Calculated properties

* ordered Ga0.125Al0.875N (Cm, #8), P substituting for N, an ordered alloy, on the 2a site with 3 Al + 1 Ga neighbours at a mean 1.91 Å: DD-RSH-CAM r_min(P–N), charge state q = +6 1.70 angstrom, displacement of P from the lattice site in charge state +6 1.65 angstrom, r_min(P–Al), charge state q = +1 2.21 angstrom, displacement of P from the lattice site in charge state +1 0.00 angstrom, r_min(P–Al), charge state q = 0 2.19 angstrom, displacement of P from the lattice site in charge state 0 0.04 angstrom